Task: estimate the r²SCAN+U result for NiP2O7 (space group P21).
Answer: net magnetization 0.0 μB/atom

Task: estimate the r2SCAN result for rhombohedral Sc-Nb-Mn compound ScNbMn₄ (space group R3m).
Answer: net magnetization 0.7 μB/atom

Task: estimate the r2SCAN result for orthorhombic Zr-Co compound ZrCo (space group Pnma).
Answer: net magnetization 0.0 μB/atom

Q: What does r2SCAN give for monoclinic lanthanum iron antimonide La₂Fe₄Sb₅ (space group Cm)?
A: The net magnetization is 0.0 μB/atom.

Q: What does r2SCAN give for NaYbMo2O8 (space group I-4)?
A: The net magnetization is 0.1 μB/atom.

Q: What does r²SCAN+U give for tetragonal ZrCoSbO₆ (space group P4₂nm)?
A: The net magnetization is 0.0 μB/atom.

Q: What does r2SCAN give for tetragonal Fe-Pd compound FePd₂ (space group I4/mmm)?
A: The net magnetization is 1.3 μB/atom.

Task: estimate the r2SCAN result for Na5PoO6 (space group C2/m).
Answer: net magnetization 0.1 μB/atom

Task: estimate the r2SCAN result for monoclinic sodium copper chromium telluride Na₂Cu₂CrTe₄ (space group C2/m).
Answer: net magnetization 0.0 μB/atom

Task: estimate the r²SCAN+rVV10 result for triclinic C₃H₈Cl₅N₂NaO₂Os (space group P1̄).
Answer: net magnetization 0.0 μB/atom

Q: What does r²SCAN+U give for monoclinic CrAcSbO₆ (space group Cc)?
A: The net magnetization is 0.0 μB/atom.

Task: estimate the r2SCAN result for Ti2CoIr (space group P4/mmm).
Answer: net magnetization 0.0 μB/atom

Q: What does r²SCAN+rVV10 give for NaAg2OsCl8 (space group P2/m)?
A: The net magnetization is 0.0 μB/atom.

Q: What does r2SCAN give for RhPd3Cu2 (space group P4/mmm)?
A: The net magnetization is 0.3 μB/atom.

Q: What does r²SCAN+U give for monoclinic bismuth iron protactinium oxide BiFePaO₅ (space group C2/c)?
A: The net magnetization is 0.0 μB/atom.

Q: What does r²SCAN+rVV10 give for tetragonal PuCs₂Br₂Cl₄ (space group I4/mmm)?
A: The net magnetization is 0.0 μB/atom.

Q: What does r2SCAN give for monoclinic Ta-V-Mo compound TaV₆Mo₂ (space group C2/m)?
A: The net magnetization is 0.2 μB/atom.

Task: estimate the r2SCAN result for monoclinic magnesium cobalt boride Mg₂Co₁₂B₇ (space group Pm).
Answer: net magnetization 0.2 μB/atom

Q: What does r2SCAN give for orthorhombic uranium iron boride UFeB₄ (space group Pbam)?
A: The net magnetization is 0.5 μB/atom.

Task: estimate the r2SCAN result for orthorhombic Ti-Ta-Rh compound Ti₅TaRh₆ (space group Immm).
Answer: net magnetization 0.0 μB/atom

Task: estimate the r2SCAN result for CrSi4P4 (space group P1).
Answer: net magnetization 0.2 μB/atom

Q: What does r²SCAN+U give for CaTi2O4-type Cr₂FeO₄?
A: The net magnetization is 0.0 μB/atom.
Experiment gives Cr2FeO4 (phase not stated) a saturation moment per atom of 0.12 μB (4.2 K, measured at 10 kOe).

Q: What does r2SCAN give for orthorhombic scandium neptunium plutonium oxide Sc₂NpPuO₈ (space group Cmmm)?
A: The net magnetization is 0.4 μB/atom.

Task: estimate the r2SCAN result for monoclinic yttrium iron carbide Y₂Fe₂C₃ (space group C2/m).
Answer: net magnetization 0.0 μB/atom

Task: estimate the r2SCAN result for monoclinic Ni-Ir compound NiIr₂ (space group Cm).
Answer: net magnetization 0.5 μB/atom

Task: estimate the r2SCAN result for monoclinic manganese titanium selenide Mn₂TiSe₄ (space group Cm).
Answer: net magnetization 0.0 μB/atom

Task: estimate the r²SCAN+U+rVV10 result for trigonal potassium nickel cobalt chloride KNiCoCl₆ (space group P312).
Answer: net magnetization 0.2 μB/atom

Task: estimate the r²SCAN+U result for monoclinic potassium lithium plutonium oxide K₄LiPu₃O₈ (space group C2/m).
Answer: net magnetization 0.3 μB/atom

Task: estimate the r2SCAN result for tetragonal CrScSr₂AsO₃ (space group P4/nmm).
Answer: net magnetization 0.0 μB/atom

Task: estimate the r2SCAN result for orthorhombic Ti-V-Mo compound TiV₂Mo (space group Immm).
Answer: net magnetization 0.0 μB/atom

Task: estimate the r²SCAN+U result for triclinic francium neptunium oxide FrNp₂O₆ (space group P1̄).
Answer: net magnetization 0.2 μB/atom

Task: estimate the r2SCAN result for trigonal europium lutetium selenide EuLu₂Se₃ (space group P3̄m1).
Answer: net magnetization 0.0 μB/atom